Simulation summary

When the aqueous cleavage of the Ge-H bond of Ge(SiH3)3-H (a cluster model of SiGe) by OH⁻ with N(CH3)4⁺ (3 further explicit waters, etchant at 1 mol/L, its parts already together, direct path with no adduct) is calculated with LC-ωPBE-D3(BJ)/SMD//B3LYP-D4 (remark: this method missed its lab check; the change with temperature is unreliable; rough, as its top isn't a saddle; ωB97M-V's barriers for Ge and SiGe are far above those from measured etch rates), the log10 of the pseudo-first-order Eyring rate constant per bond in s⁻¹ at 80 °C and 1 mol/L preassociated etchant is -7.2.

We ran r2SCAN+rVV10//rev-vdW-DF2 on the reaction CH2OH* → CH2* + OH* on Co/Si-terminated CoSi2(110) (remark: the same calculation in rev-vdW-DF2 missed its lab check) and found that its energy barrier for the surface reaction from the adsorbed initial state is 0.44 eV.

We ran HSE06 on r2SCAN+rVV10 geometries on a free-standing (001) film of 4 cation layers cut from polar orthorhombic (Pca21) Hf0.5Zr0.5O2 (polar axis c, Hf and Zr in alternate planes, with 2 H2O taken up on each face per 26 Å² cell) (remark: not checked against measurements; includes the effect of the field from its faces' net charge; it may have no barrier to the lower form; only metastable) and found that its surface excess energy per unit area relative to the parent crystal and gaseous H$_{2}$O at 0 K, averaged over both sides is 0.086 J/m2 and its energy with respect to the bulk monoclinic (P21/c) phase and isolated H$_{2}$O at 0 K is 102.8 meV per cation.

When 1L-Al$_{2}$O$_{3}$ (α-In$_{2}$Se$_{3}$ type) (in a form that is polar, but stacked as AbBaC, on its own relaxed lattice) is calculated with r2SCAN+rVV10 (remark: not checked against measurements), the energy difference ΔE with respect to the polar phase is 6.41 meV per 5-atom cell.

We ran DD-PBE0 on HSE06 geometries on Mg on Hf's site next to Zr on Hf's site in monoclinic HfO2 [P21/c] (charge -1, spin 1/2, about C1 symmetry, nucleus: O with 1 Zr at 1.97 Å, 1 Mg at 2.02 Å and 1 Hf at 2.07 Å, 2.77 Å from the atom with the most spin) (remark: this charge is never the stable one) and found that its a$_{iso}$(¹⁷O) is -4.97 MHz, its ¹⁷O dipolar hyperfine coupling T (A∥ = a$_{iso}$ + 2T) is -4.06 MHz, its ¹⁷O quadrupolar coupling constant C$_{Q}$ is 0.82 MHz and its site spin magnetisation (Voronoi-cell integration) is 0.022 electrons.

We ran RPBE//rev-vdW-DF2 on the elementary step CH$_{2}$NH$_{2}$* → CHNH$_{2}$* + H* on the Al/Cu-terminated θ-CuAl$_{2}$(101) surface (remark: not checked against measurements) and found that its surface reaction energy ΔE, each adsorbate in its own cell is 0.58 eV.

When the transition state of the gas-phase protolysis SiH(N(CH3)2)3 + PH3 → CH3N(CH3)Si(N(CH3)2)(PH2)N(CH3)CH3 + H2 (S = 0 pathway) is calculated with ωB97X-D3(BJ), the hydrogen–hydrogen separation in the developing bond is 1.01 Å and the MBO(H–H) for the bond being formed is 0.38.

We ran HSE06 on r2SCAN geometries on a Zn atom (bonded to 4 O; to 5 O without the defect; 2.11 Å from the defect) at an O vacancy (charge +2; the missing O was bonded to 2 Ga and 1 Zn; nearest metals Ga at 2.1 Å, Zn at 2.1 Å, Ga at 2.5 Å, Zn at 2.8 Å and Ga at 3.1 Å) in Ga-Zn-O in the amorphous phase (Ga:Zn at. ratio 2:1) (remark: such values missed their lab check; a learned potential made the glass; includes a lasting rearrangement of the glass; the sign means little, as η is near 1) and found that its ⁶⁷Zn quadrupolar coupling constant C_Q is 20.2 MHz.

When polar orthorhombic (Pca21) Hf0.5Zr0.5O2 with Se on 1.56% of the anion sites (stress-free, one quasi-random Hf16Zr16O63Se cell) is calculated with LDA (remark: not checked against measurements), the orientationally averaged ε$_{∞}$ is 5.49.

When an O atom (neighbours Zn at 1.93 Å (which has 4 O), Zn at 2.02 Å (4 O), Zn at 2.04 Å (4 O), Ga at 2.11 Å (5 O)) in amorphous Ga-Zn oxide (Ga:Zn = 1:2) (defect-free, quenched sample 7, rearranged to a lower form, 1 eV broadening, energy scale calibrated to ZnO's measured peak) is calculated with r2SCAN with a full core hole (remark: not checked against measurements; a learned potential made the glass), the σ$_{peak}$ (O K-edge absorption, 1st of 4 peaks) is 0.86 Mb, the O K-edge XANES peak height (absolute cross section, 2nd of 4 peaks) is 0.81 Mb, the peak absorption cross section σ$_{peak}$ at the oxygen K edge (3rd peak out of 4) is 0.74 Mb and the σ$_{abs}$ at the 4th of 4 O K-edge maxima is 0.58 Mb.

We ran r2SCAN+rVV10 on the reaction O-V(NEtMe)3* → O-V(NEtMe)(NMeCHMe)* + HNEtMe (hydrogen transfer between ligands; following O-H* + V(NEtMe)4 → O-V(NEtMe)3* + HNEtMe; the grafted V is bonded to one O of the surface) on α-cristobalite SiO$_{2}$(101) with 4.9 Q3 silanols (single Si-OH) per nm² (A = 1.63 nm² per surface cell) (remark: not checked against measurements) and found that its forward activation energy is 1.69 eV, its E$_{a}$,rev (from adsorbed products) is 0.86 eV and its max(E$_{j}$ − E$_{i}$) over all states i and later states j of the reaction path, including the desorbed state is 1.76 eV.

We ran rev-vdW-DF2 on IrCl3 on O-precovered Ir(111) (9.7 O/nm²) (lateral cell area: 1.03 nm²) (remark: this method missed its lab check on clean surfaces; the layer rearranges into a higher form than its reference, and a lower one may exist; the search may have missed a lower arrangement of the layer) and found that its adsorption energy, with more negative values meaning stronger binding is -2.75 eV.